Q: What does r²SCAN give for an O atom (bonded to 2 Ga and 1 Zn; 3.44 Å from the defect) at an O vacancy (charge +2; the missing O was bonded to 2 In, 1 Ga and 1 Zn; nearest metals In at 2.3 Å, Zn at 2.5 Å, In at 3.0 Å, Ga at 3.3 Å and Ga at 3.4 Å) in InGaZnO4 (amorphous, quench rate = 270 K/ps) (remark: such values missed their lab check; a learned potential made the glass; includes a lasting rearrangement of the glass)?
A: The quadrupole coupling C_Q of ¹⁷O is 3.92 MHz and the field-gradient asymmetry η is 0.61.